Simulation summary

formula, space group, system, theory, calculated E_g [eV]
Ba₂Sr₂PbGeS₈, Pm, -, HSE06, 2.46
V₄CoNi₃Si₄, Pmm2, at a pressure of 8 GPa, r2SCAN, 0.00
Ni₂SnSb, P6̄m2, -, OFR2, 0.00
PdAs₂F₁₂, P1̄, -, HSE06, 2.85
Ni3N2, R-3c, on the lattice of Cr3N2, HSE06, 0.00
CoAsO₄, Pnc2, -, GW (G0W0 from HSE06), 3.69
C₁₀H₆B₂F₄N₄, C2/m, at a pressure of 4 GPa, GW (G0W0 from r2SCAN), 6.20
In₂Al₄AsPSb₄, Cm, shear strain of +3.38% between the [001] and [010] directions, TPSS, 0.00
SrTiNiAs₂, F222, -, BEEF-vdW, 0.00
VMo₃Au₂, P1, lattice fixed to that of Nb₃VAu₂, HSE06, 0.00
BSeS, P1̄, -, HSE06+D3, 2.84
TaNbSe, P4mm, -, N12-SX, 0.00